{"compound": "Mn3Co5", "space_group": "Im-3m, No. 229", "method": "GGA-PBEsol", "remark": "doubtful", "electronic DOS in a window of about ±0.2 eV centered on the Fermi energy [states/eV per atom]": 1.059}
{"compound": "GeBi2Se2Te2", "space_group": "R-3m, No. 166", "method": "TPSS", "electronic DOS in a window of about ±0.2 eV centered on the Fermi energy [states/eV per atom]": 0.417}
{"compound": "Ta2WCN2", "space_group": "Amm2", "system": "+1.6% biaxial strain in the (100) plane", "method": "r²SCAN", "electronic DOS in a window of about ±0.2 eV centered on the Fermi energy [states/eV per atom]": 0.047}
{"compound": "SmPd2Ga2", "space_group": "I4/mmm", "method": "GGA-PBE", "electronic DOS in a window of about ±0.2 eV centered on the Fermi energy [states/eV per atom]": 1.990, "spin polarization near the Fermi level [%]": 68.23, "largest single-site spin moment (m_max) [μB]": 5.448}
{"compound": "Na2PbSnO4", "space_group": "P-6m2, No. 187", "system": "P = 10 GPa", "method": "GGA-PBE", "electronic DOS in a window of about ±0.2 eV centered on the Fermi energy [states/eV per atom]": 0.127}
{"compound": "TiVCr2C2", "space_group": "P4mm", "method": "DFT-LDA", "electronic DOS in a window of about ±0.2 eV centered on the Fermi energy [states/eV per atom]": 0.457}
{"compound": "Ba2TiNbO6", "space_group": "P4/mmm, No. 123", "method": "revPBE", "electronic DOS in a window of about ±0.2 eV centered on the Fermi energy [states/eV per atom]": 0.202}
{"compound": "Bi2FeAlO6", "space_group": "I4/m, No. 87", "method": "LAK", "electronic DOS in a window of about ±0.2 eV centered on the Fermi energy [states/eV per atom]": 0.464, "spin polarization near the Fermi level [%]": -100, "largest single-site spin moment (m_max) [μB]": 0.852}
{"compound": "Ag5In4Sn", "space_group": "Cm", "method": "GGA-PBEsol", "electronic DOS in a window of about ±0.2 eV centered on the Fermi energy [states/eV per atom]": 0.332}
{"compound": "LiAu3", "space_group": "I4/mmm, No. 139", "method": "GGA-PBEsol", "electronic DOS in a window of about ±0.2 eV centered on the Fermi energy [states/eV per atom]": 0.239, "Fermi velocity averaged over the Fermi surface [10⁵ m/s]": 10.64}
{"compound": "MnFeCo4Ni2", "space_group": "P3m1", "system": "+1% biaxial strain in the (0001) plane", "method": "WC", "electronic DOS in a window of about ±0.2 eV centered on the Fermi energy [states/eV per atom]": 1.116, "spin polarization near the Fermi level [%]": -32.26, "largest single-site spin moment (m_max) [μB]": 2.446}
{"compound": "Sc2Pd3Al3", "space_group": "P-4m2, No. 115", "system": "+2.25% (001) biaxial strain, out-of-plane dimension fixed", "method": "DFT-LDA", "electronic DOS in a window of about ±0.2 eV centered on the Fermi energy [states/eV per atom]": 0.779}